Computed values

1. Ca3Lu2O6 (P-3m1, No. 164): r²SCAN net moment 0.0 μB per atom